DFT results

Q: What does Boltzmann equation in PET-MAD, on a structure that the potential relaxed and DFT didn't give for Th₄N₄S₃ in Amm2, #38 (temperature: 300)?
A: The MLIP-BTE ⟨κ_lat⟩ at 300 K is 7.21 W/m-K, the highest principal lattice thermal conductivity at 300 K from the Peierls–Boltzmann equation with a machine-learned force field is 10.44 W/m-K, the min. principal κ_L (300 K, BTE, MLIP) is 3.00 W/m-K, the MLIP-based Boltzmann-transport lattice thermal conductivity anisotropy (highest/lowest direction) at 300 K is 3.49, the direction-averaged LTC in the isotopically pure limit at 300 K (MLP-based phonon BTE) is 7.23 W/m-K and the mean ratio of phonon linewidth to phonon frequency at 300 K from the Boltzmann equation with MLIP force constants is 1.21 %.

Task: estimate the Boltzmann equation in PET-MAD, on a structure that the potential relaxed and DFT didn't result for LaAl₄Ac₃O₁₂ in R3̄m, #166 (temperature: 300, grain: 20).
Answer: MLIP-BTE ⟨κ_lat⟩ at 300 K 10.71 W/m-K, highest principal lattice thermal conductivity at 300 K from the Peierls–Boltzmann equation with a machine-learned force field 11.15 W/m-K, min. principal κ_L (300 K, BTE, MLIP) 9.82 W/m-K, MLIP-based Boltzmann-transport lattice thermal conductivity anisotropy (highest/lowest direction) at 300 K 1.14, direction-averaged LTC in the isotopically pure limit at 300 K (MLP-based phonon BTE) 10.88 W/m-K and mean ratio of phonon linewidth to phonon frequency at 300 K from the Boltzmann equation with MLIP force constants 1.70 %

Task: estimate the Boltzmann equation in PET-OMat, on a structure that the potential relaxed and DFT didn't result for MgNiO2 in P4/mmm (temperature: 300, grain: 20).
Answer: MLIP-BTE ⟨κ_lat⟩ at 300 K 31.81 W/m-K, highest principal lattice thermal conductivity at 300 K from the Peierls–Boltzmann equation with a machine-learned force field 32.72 W/m-K, min. principal κ_L (300 K, BTE, MLIP) 29.97 W/m-K, MLIP-based Boltzmann-transport lattice thermal conductivity anisotropy (highest/lowest direction) at 300 K 1.09, direction-averaged LTC in the isotopically pure limit at 300 K (MLP-based phonon BTE) 33.02 W/m-K and mean ratio of phonon linewidth to phonon frequency at 300 K from the Boltzmann equation with MLIP force constants 1.55 %

Q: What does Boltzmann equation in PET-MAD, on a structure that the potential relaxed and DFT didn't give for ZnIn2GeN4 in Pmn21 (temperature: 300, grain: 20)?
A: The MLIP-BTE ⟨κ_lat⟩ at 300 K is 35.60 W/m-K, the highest principal lattice thermal conductivity at 300 K from the Peierls–Boltzmann equation with a machine-learned force field is 37.42 W/m-K, the min. principal κ_L (300 K, BTE, MLIP) is 33.73 W/m-K, the MLIP-based Boltzmann-transport lattice thermal conductivity anisotropy (highest/lowest direction) at 300 K is 1.11, the direction-averaged LTC in the isotopically pure limit at 300 K (MLP-based phonon BTE) is 36.71 W/m-K and the mean ratio of phonon linewidth to phonon frequency at 300 K from the Boltzmann equation with MLIP force constants is 0.70 %.

Q: What does Boltzmann equation in PET-MAD, on a structure that the potential relaxed and DFT didn't give for Ga₂AlN₃ in P3m1, #156 (temperature: 300)?
A: The MLIP-BTE ⟨κ_lat⟩ at 300 K is 140.65 W/m-K, the highest principal lattice thermal conductivity at 300 K from the Peierls–Boltzmann equation with a machine-learned force field is 156.57 W/m-K, the min. principal κ_L (300 K, BTE, MLIP) is 108.80 W/m-K, the MLIP-based Boltzmann-transport lattice thermal conductivity anisotropy (highest/lowest direction) at 300 K is 1.44, the direction-averaged LTC in the isotopically pure limit at 300 K (MLP-based phonon BTE) is 157.66 W/m-K and the mean ratio of phonon linewidth to phonon frequency at 300 K from the Boltzmann equation with MLIP force constants is 0.25 %.

Task: estimate the Boltzmann equation in PET-MAD, on a structure that the potential relaxed and DFT didn't result for BaMg2V2O8 in R-3 (temperature: 300).
Answer: MLIP-BTE ⟨κ_lat⟩ at 300 K 3.32 W/m-K, highest principal lattice thermal conductivity at 300 K from the Peierls–Boltzmann equation with a machine-learned force field 4.02 W/m-K, min. principal κ_L (300 K, BTE, MLIP) 1.92 W/m-K, MLIP-based Boltzmann-transport lattice thermal conductivity anisotropy (highest/lowest direction) at 300 K 2.09, direction-averaged LTC in the isotopically pure limit at 300 K (MLP-based phonon BTE) 3.34 W/m-K and mean ratio of phonon linewidth to phonon frequency at 300 K from the Boltzmann equation with MLIP force constants 2.25 %

Q: What does Boltzmann equation in PET-MAD, on a structure that the potential relaxed and DFT didn't give for MgNb₂O₄ in Pmma, #51 (temperature: 300)?
A: The MLIP-BTE ⟨κ_lat⟩ at 300 K is 22.85 W/m-K, the highest principal lattice thermal conductivity at 300 K from the Peierls–Boltzmann equation with a machine-learned force field is 33.26 W/m-K, the min. principal κ_L (300 K, BTE, MLIP) is 7.34 W/m-K, the MLIP-based Boltzmann-transport lattice thermal conductivity anisotropy (highest/lowest direction) at 300 K is 4.53, the direction-averaged LTC in the isotopically pure limit at 300 K (MLP-based phonon BTE) is 23.14 W/m-K and the mean ratio of phonon linewidth to phonon frequency at 300 K from the Boltzmann equation with MLIP force constants is 0.79 %.

Q: What does Boltzmann equation in PET-OMat, on a structure that the potential relaxed and DFT didn't give for Cr2MoO6 in P42/mnm (temperature: 300)?
A: The MLIP-BTE ⟨κ_lat⟩ at 300 K is 26.38 W/m-K, the highest principal lattice thermal conductivity at 300 K from the Peierls–Boltzmann equation with a machine-learned force field is 31.20 W/m-K, the min. principal κ_L (300 K, BTE, MLIP) is 23.97 W/m-K, the MLIP-based Boltzmann-transport lattice thermal conductivity anisotropy (highest/lowest direction) at 300 K is 1.30, the direction-averaged LTC in the isotopically pure limit at 300 K (MLP-based phonon BTE) is 27.08 W/m-K and the mean ratio of phonon linewidth to phonon frequency at 300 K from the Boltzmann equation with MLIP force constants is 0.97 %.

Task: estimate the Boltzmann equation in PET-OMat, on a structure that the potential relaxed and DFT didn't result for BaCeAs₂ in Fd3̄m, #227 (temperature: 300).
Answer: MLIP-BTE ⟨κ_lat⟩ at 300 K 5.67 W/m-K, highest principal lattice thermal conductivity at 300 K from the Peierls–Boltzmann equation with a machine-learned force field 5.67 W/m-K, min. principal κ_L (300 K, BTE, MLIP) 5.67 W/m-K, MLIP-based Boltzmann-transport lattice thermal conductivity anisotropy (highest/lowest direction) at 300 K 1.00, direction-averaged LTC in the isotopically pure limit at 300 K (MLP-based phonon BTE) 5.70 W/m-K and mean ratio of phonon linewidth to phonon frequency at 300 K from the Boltzmann equation with MLIP force constants 0.80 %

Q: What does Boltzmann equation in PET-MAD, on a structure that the potential relaxed and DFT didn't give for CaNb₂O₄ in Pbcm, #57 (temperature: 300)?
A: The MLIP-BTE ⟨κ_lat⟩ at 300 K is 15.44 W/m-K, the highest principal lattice thermal conductivity at 300 K from the Peierls–Boltzmann equation with a machine-learned force field is 21.98 W/m-K, the min. principal κ_L (300 K, BTE, MLIP) is 6.58 W/m-K, the MLIP-based Boltzmann-transport lattice thermal conductivity anisotropy (highest/lowest direction) at 300 K is 3.34, the direction-averaged LTC in the isotopically pure limit at 300 K (MLP-based phonon BTE) is 15.59 W/m-K and the mean ratio of phonon linewidth to phonon frequency at 300 K from the Boltzmann equation with MLIP force constants is 0.66 %.

Task: estimate the Boltzmann equation in PET-MAD, on a structure that the potential relaxed and DFT didn't result for calcium metavanadate in C2/m, #12 (temperature: 300).
Answer: MLIP-BTE ⟨κ_lat⟩ at 300 K 2.96 W/m-K, highest principal lattice thermal conductivity at 300 K from the Peierls–Boltzmann equation with a machine-learned force field 4.68 W/m-K, min. principal κ_L (300 K, BTE, MLIP) 1.55 W/m-K, MLIP-based Boltzmann-transport lattice thermal conductivity anisotropy (highest/lowest direction) at 300 K 3.03, direction-averaged LTC in the isotopically pure limit at 300 K (MLP-based phonon BTE) 2.97 W/m-K and mean ratio of phonon linewidth to phonon frequency at 300 K from the Boltzmann equation with MLIP force constants 5.74 %

Task: estimate the Boltzmann equation in PET-MAD, on a structure that the potential relaxed and DFT didn't result for beryllium silicon nitride in P4̄m2, #115 (temperature: 300, grain: 20).
Answer: MLIP-BTE ⟨κ_lat⟩ at 300 K 246.32 W/m-K, highest principal lattice thermal conductivity at 300 K from the Peierls–Boltzmann equation with a machine-learned force field 291.13 W/m-K, min. principal κ_L (300 K, BTE, MLIP) 156.71 W/m-K, MLIP-based Boltzmann-transport lattice thermal conductivity anisotropy (highest/lowest direction) at 300 K 1.86, direction-averaged LTC in the isotopically pure limit at 300 K (MLP-based phonon BTE) 265.15 W/m-K and mean ratio of phonon linewidth to phonon frequency at 300 K from the Boltzmann equation with MLIP force constants 0.16 %

Q: What does Boltzmann equation in PET-OMat, on a structure that the potential relaxed and DFT didn't give for NiAl2GeO6 in R3 (temperature: 300)?
A: The MLIP-BTE ⟨κ_lat⟩ at 300 K is 13.72 W/m-K, the highest principal lattice thermal conductivity at 300 K from the Peierls–Boltzmann equation with a machine-learned force field is 13.85 W/m-K, the min. principal κ_L (300 K, BTE, MLIP) is 13.65 W/m-K, the MLIP-based Boltzmann-transport lattice thermal conductivity anisotropy (highest/lowest direction) at 300 K is 1.01, the direction-averaged LTC in the isotopically pure limit at 300 K (MLP-based phonon BTE) is 13.95 W/m-K and the mean ratio of phonon linewidth to phonon frequency at 300 K from the Boltzmann equation with MLIP force constants is 1.27 %.

Q: What does Boltzmann equation in PET-MAD, on a structure that the potential relaxed and DFT didn't give for Ga₂OF₄ in Cc, #9 (temperature: 300)?
A: The MLIP-BTE ⟨κ_lat⟩ at 300 K is 5.70 W/m-K, the highest principal lattice thermal conductivity at 300 K from the Peierls–Boltzmann equation with a machine-learned force field is 6.76 W/m-K, the min. principal κ_L (300 K, BTE, MLIP) is 4.84 W/m-K, the MLIP-based Boltzmann-transport lattice thermal conductivity anisotropy (highest/lowest direction) at 300 K is 1.40, the direction-averaged LTC in the isotopically pure limit at 300 K (MLP-based phonon BTE) is 5.72 W/m-K and the mean ratio of phonon linewidth to phonon frequency at 300 K from the Boltzmann equation with MLIP force constants is 2.10 %.

Task: estimate the Boltzmann equation in PET-MAD, on a structure that the potential relaxed and DFT didn't result for GaSiAsSe in P-6m2 (temperature: 300).
Answer: MLIP-BTE ⟨κ_lat⟩ at 300 K 44.51 W/m-K, highest principal lattice thermal conductivity at 300 K from the Peierls–Boltzmann equation with a machine-learned force field 65.96 W/m-K, min. principal κ_L (300 K, BTE, MLIP) 1.62 W/m-K, MLIP-based Boltzmann-transport lattice thermal conductivity anisotropy (highest/lowest direction) at 300 K 40.65, direction-averaged LTC in the isotopically pure limit at 300 K (MLP-based phonon BTE) 46.39 W/m-K and mean ratio of phonon linewidth to phonon frequency at 300 K from the Boltzmann equation with MLIP force constants 0.43 %

Task: estimate the Boltzmann equation in PET-OMat, on a structure that the potential relaxed and DFT didn't result for ZnFe2O3 in I-4m2 (temperature: 300).
Answer: MLIP-BTE ⟨κ_lat⟩ at 300 K 16.47 W/m-K, highest principal lattice thermal conductivity at 300 K from the Peierls–Boltzmann equation with a machine-learned force field 20.75 W/m-K, min. principal κ_L (300 K, BTE, MLIP) 7.90 W/m-K, MLIP-based Boltzmann-transport lattice thermal conductivity anisotropy (highest/lowest direction) at 300 K 2.63, direction-averaged LTC in the isotopically pure limit at 300 K (MLP-based phonon BTE) 16.73 W/m-K and mean ratio of phonon linewidth to phonon frequency at 300 K from the Boltzmann equation with MLIP force constants 1.77 %

Q: What does Boltzmann equation in PET-MAD, on a structure that the potential relaxed and DFT didn't give for Ca₂Zr₂B₂TeO₁₂ in C2, #5 (temperature: 300)?
A: The MLIP-BTE ⟨κ_lat⟩ at 300 K is 4.53 W/m-K, the highest principal lattice thermal conductivity at 300 K from the Peierls–Boltzmann equation with a machine-learned force field is 5.85 W/m-K, the min. principal κ_L (300 K, BTE, MLIP) is 3.70 W/m-K, the MLIP-based Boltzmann-transport lattice thermal conductivity anisotropy (highest/lowest direction) at 300 K is 1.58, the direction-averaged LTC in the isotopically pure limit at 300 K (MLP-based phonon BTE) is 4.57 W/m-K and the mean ratio of phonon linewidth to phonon frequency at 300 K from the Boltzmann equation with MLIP force constants is 1.64 %.

Task: estimate the Boltzmann equation in PET-MAD, on a structure that the potential relaxed and DFT didn't result for Ca₂Sb₂O₅ in Pnma, #62 (temperature: 300).
Answer: MLIP-BTE ⟨κ_lat⟩ at 300 K 3.04 W/m-K, highest principal lattice thermal conductivity at 300 K from the Peierls–Boltzmann equation with a machine-learned force field 4.38 W/m-K, min. principal κ_L (300 K, BTE, MLIP) 1.43 W/m-K, MLIP-based Boltzmann-transport lattice thermal conductivity anisotropy (highest/lowest direction) at 300 K 3.06, direction-averaged LTC in the isotopically pure limit at 300 K (MLP-based phonon BTE) 3.06 W/m-K and mean ratio of phonon linewidth to phonon frequency at 300 K from the Boltzmann equation with MLIP force constants 2.93 %

Task: estimate the Boltzmann equation in PET-MAD, on a structure that the potential relaxed and DFT didn't result for BaIn2Te4 in I422 (temperature: 300).
Answer: MLIP-BTE ⟨κ_lat⟩ at 300 K 1.17 W/m-K, highest principal lattice thermal conductivity at 300 K from the Peierls–Boltzmann equation with a machine-learned force field 1.98 W/m-K, min. principal κ_L (300 K, BTE, MLIP) 0.77 W/m-K, MLIP-based Boltzmann-transport lattice thermal conductivity anisotropy (highest/lowest direction) at 300 K 2.57, direction-averaged LTC in the isotopically pure limit at 300 K (MLP-based phonon BTE) 1.18 W/m-K and mean ratio of phonon linewidth to phonon frequency at 300 K from the Boltzmann equation with MLIP force constants 2.26 %

Q: What does Boltzmann equation in PET-MAD, on a structure that the potential relaxed and DFT didn't give for Bi₄MgSi₃O₁₃ in P6₃, #173 (temperature: 300)?
A: The MLIP-BTE ⟨κ_lat⟩ at 300 K is 1.14 W/m-K, the highest principal lattice thermal conductivity at 300 K from the Peierls–Boltzmann equation with a machine-learned force field is 1.28 W/m-K, the min. principal κ_L (300 K, BTE, MLIP) is 1.08 W/m-K, the MLIP-based Boltzmann-transport lattice thermal conductivity anisotropy (highest/lowest direction) at 300 K is 1.18, the direction-averaged LTC in the isotopically pure limit at 300 K (MLP-based phonon BTE) is 1.15 W/m-K and the mean ratio of phonon linewidth to phonon frequency at 300 K from the Boltzmann equation with MLIP force constants is 4.85 %.

Task: estimate the Boltzmann equation in PET-MAD, on a structure that the potential relaxed and DFT didn't result for Cu₃Au₃Ta₂Te₈ in R3m, #160 (temperature: 300).
Answer: MLIP-BTE ⟨κ_lat⟩ at 300 K 1.88 W/m-K, direction-averaged LTC in the isotopically pure limit at 300 K (MLP-based phonon BTE) 1.88 W/m-K, mean ratio of phonon linewidth to phonon frequency at 300 K from the Boltzmann equation with MLIP force constants 2.68 %, coherence (tunnelling) conductivity normalised to total κ_L at 300 K (BTE, MLIP force constants) 3.41 %, relative contribution of four-phonon processes to the scattering of heat-carrying modes at 300 K, from the Boltzmann transport equation with a machine-learned potential 19.1 % and phonon MFP at 50% of cumulative κ_L at 300 K from the Boltzmann transport equation with an MLIP 141.7 nm

Task: estimate the Boltzmann equation in PET-MAD, on a structure that the potential relaxed and DFT didn't result for lutetium orthoaluminate in P6₃cm, #185 (temperature: 300).
Answer: MLIP-BTE ⟨κ_lat⟩ at 300 K 13.88 W/m-K, highest principal lattice thermal conductivity at 300 K from the Peierls–Boltzmann equation with a machine-learned force field 15.60 W/m-K, min. principal κ_L (300 K, BTE, MLIP) 13.02 W/m-K, MLIP-based Boltzmann-transport lattice thermal conductivity anisotropy (highest/lowest direction) at 300 K 1.20, direction-averaged LTC in the isotopically pure limit at 300 K (MLP-based phonon BTE) 14.02 W/m-K and mean ratio of phonon linewidth to phonon frequency at 300 K from the Boltzmann equation with MLIP force constants 1.50 %
As measured, LuAlO3 (perovskite, Pnma) has a thermal conductivity of 11 W/(m K) (single crystal, 298 K, undoped, approximate average of literature data).

Task: estimate the Boltzmann equation in PET-MAD, on a structure that the potential relaxed and DFT didn't result for Zn₃BeSe₄ in P4̄m2, #115 (temperature: 300).
Answer: MLIP-BTE ⟨κ_lat⟩ at 300 K 16.13 W/m-K, highest principal lattice thermal conductivity at 300 K from the Peierls–Boltzmann equation with a machine-learned force field 17.12 W/m-K, min. principal κ_L (300 K, BTE, MLIP) 14.15 W/m-K, MLIP-based Boltzmann-transport lattice thermal conductivity anisotropy (highest/lowest direction) at 300 K 1.21, direction-averaged LTC in the isotopically pure limit at 300 K (MLP-based phonon BTE) 17.10 W/m-K and mean ratio of phonon linewidth to phonon frequency at 300 K from the Boltzmann equation with MLIP force constants 0.82 %

Q: What does Boltzmann equation in PET-MAD, on a structure that the potential relaxed and DFT didn't give for lead(II) tellurite in P4₁, #76 (temperature: 300)?
A: The MLIP-BTE ⟨κ_lat⟩ at 300 K is 0.65 W/m-K, the highest principal lattice thermal conductivity at 300 K from the Peierls–Boltzmann equation with a machine-learned force field is 0.66 W/m-K, the min. principal κ_L (300 K, BTE, MLIP) is 0.65 W/m-K, the MLIP-based Boltzmann-transport lattice thermal conductivity anisotropy (highest/lowest direction) at 300 K is 1.01, the direction-averaged LTC in the isotopically pure limit at 300 K (MLP-based phonon BTE) is 0.65 W/m-K and the mean ratio of phonon linewidth to phonon frequency at 300 K from the Boltzmann equation with MLIP force constants is 7.89 %.

Q: What does Boltzmann equation in PET-OMat, on a structure that the potential relaxed and DFT didn't give for K₂BaNi₃O₆ in P1̄, #2 (temperature: 300)?
A: The MLIP-BTE ⟨κ_lat⟩ at 300 K is 1.86 W/m-K, the direction-averaged LTC in the isotopically pure limit at 300 K (MLP-based phonon BTE) is 1.86 W/m-K, the mean ratio of phonon linewidth to phonon frequency at 300 K from the Boltzmann equation with MLIP force constants is 4.64 %, the coherence (tunnelling) conductivity normalised to total κ_L at 300 K (BTE, MLIP force constants) is 27.59 %, the relative contribution of four-phonon processes to the scattering of heat-carrying modes at 300 K, from the Boltzmann transport equation with a machine-learned potential is 6.2 % and the phonon MFP at 50% of cumulative κ_L at 300 K from the Boltzmann transport equation with an MLIP is 11.7 nm.

Q: What does Boltzmann equation in PET-MAD, on a structure that the potential relaxed and DFT didn't give for K₃NaHf₂O₆ in C2/m, #12 (temperature: 300)?
A: The MLIP-BTE ⟨κ_lat⟩ at 300 K is 4.84 W/m-K, the highest principal lattice thermal conductivity at 300 K from the Peierls–Boltzmann equation with a machine-learned force field is 5.63 W/m-K, the min. principal κ_L (300 K, BTE, MLIP) is 4.03 W/m-K, the MLIP-based Boltzmann-transport lattice thermal conductivity anisotropy (highest/lowest direction) at 300 K is 1.40, the direction-averaged LTC in the isotopically pure limit at 300 K (MLP-based phonon BTE) is 4.86 W/m-K and the mean ratio of phonon linewidth to phonon frequency at 300 K from the Boltzmann equation with MLIP force constants is 2.03 %.

Task: estimate the Boltzmann equation in PET-MAD, on a structure that the potential relaxed and DFT didn't result for HfSnO₄ in Cmmm, #65 (temperature: 300, grain: 20).
Answer: MLIP-BTE ⟨κ_lat⟩ at 300 K 31.91 W/m-K, highest principal lattice thermal conductivity at 300 K from the Peierls–Boltzmann equation with a machine-learned force field 44.49 W/m-K, min. principal κ_L (300 K, BTE, MLIP) 24.69 W/m-K, MLIP-based Boltzmann-transport lattice thermal conductivity anisotropy (highest/lowest direction) at 300 K 1.80, direction-averaged LTC in the isotopically pure limit at 300 K (MLP-based phonon BTE) 32.56 W/m-K and mean ratio of phonon linewidth to phonon frequency at 300 K from the Boltzmann equation with MLIP force constants 1.00 %

Task: estimate the Boltzmann equation in PET-MAD, on a structure that the potential relaxed and DFT didn't result for cadmium tin diphosphide in P4̄m2, #115 (temperature: 300).
Answer: MLIP-BTE ⟨κ_lat⟩ at 300 K 20.95 W/m-K, highest principal lattice thermal conductivity at 300 K from the Peierls–Boltzmann equation with a machine-learned force field 21.32 W/m-K, min. principal κ_L (300 K, BTE, MLIP) 20.19 W/m-K, MLIP-based Boltzmann-transport lattice thermal conductivity anisotropy (highest/lowest direction) at 300 K 1.06, direction-averaged LTC in the isotopically pure limit at 300 K (MLP-based phonon BTE) 22.43 W/m-K and mean ratio of phonon linewidth to phonon frequency at 300 K from the Boltzmann equation with MLIP force constants 0.45 %
Measurements on CdSnP2 (chalcopyrite, I-42d) find a thermal conductivity of 14 W/(m K) (300 K).

Q: What does Boltzmann equation in PET-MAD, on a structure that the potential relaxed and DFT didn't give for YPaO₄ in I4₁/amd, #141 (temperature: 300)?
A: The MLIP-BTE ⟨κ_lat⟩ at 300 K is 5.60 W/m-K, the highest principal lattice thermal conductivity at 300 K from the Peierls–Boltzmann equation with a machine-learned force field is 5.66 W/m-K, the min. principal κ_L (300 K, BTE, MLIP) is 5.48 W/m-K, the MLIP-based Boltzmann-transport lattice thermal conductivity anisotropy (highest/lowest direction) at 300 K is 1.03, the direction-averaged LTC in the isotopically pure limit at 300 K (MLP-based phonon BTE) is 5.60 W/m-K and the mean ratio of phonon linewidth to phonon frequency at 300 K from the Boltzmann equation with MLIP force constants is 4.28 %.

Task: estimate the Boltzmann equation in PET-MAD, on a structure that the potential relaxed and DFT didn't result for CuHg₂GaSe₄ in I4̄2m, #121 (temperature: 300).
Answer: MLIP-BTE ⟨κ_lat⟩ at 300 K 0.89 W/m-K, highest principal lattice thermal conductivity at 300 K from the Peierls–Boltzmann equation with a machine-learned force field 1.00 W/m-K, min. principal κ_L (300 K, BTE, MLIP) 0.66 W/m-K, MLIP-based Boltzmann-transport lattice thermal conductivity anisotropy (highest/lowest direction) at 300 K 1.53, direction-averaged LTC in the isotopically pure limit at 300 K (MLP-based phonon BTE) 0.89 W/m-K and mean ratio of phonon linewidth to phonon frequency at 300 K from the Boltzmann equation with MLIP force constants 6.79 %

Q: What does Boltzmann equation in PET-MAD, on a structure that the potential relaxed and DFT didn't give for PtSiS in P2₁3, #198 (temperature: 300)?
A: The MLIP-BTE ⟨κ_lat⟩ at 300 K is 41.11 W/m-K, the highest principal lattice thermal conductivity at 300 K from the Peierls–Boltzmann equation with a machine-learned force field is 41.11 W/m-K, the min. principal κ_L (300 K, BTE, MLIP) is 41.11 W/m-K, the MLIP-based Boltzmann-transport lattice thermal conductivity anisotropy (highest/lowest direction) at 300 K is 1.00, the direction-averaged LTC in the isotopically pure limit at 300 K (MLP-based phonon BTE) is 42.26 W/m-K and the mean ratio of phonon linewidth to phonon frequency at 300 K from the Boltzmann equation with MLIP force constants is 0.24 %.

Task: estimate the Boltzmann equation in PET-MAD, on a structure that the potential relaxed and DFT didn't result for CuBe₃₀AlSe₃₂ in P4̄3m, #215 (temperature: 300).
Answer: MLIP-BTE ⟨κ_lat⟩ at 300 K 31.70 W/m-K, highest principal lattice thermal conductivity at 300 K from the Peierls–Boltzmann equation with a machine-learned force field 31.70 W/m-K, min. principal κ_L (300 K, BTE, MLIP) 31.70 W/m-K, MLIP-based Boltzmann-transport lattice thermal conductivity anisotropy (highest/lowest direction) at 300 K 1.00, direction-averaged LTC in the isotopically pure limit at 300 K (MLP-based phonon BTE) 39.99 W/m-K and mean ratio of phonon linewidth to phonon frequency at 300 K from the Boltzmann equation with MLIP force constants 0.27 %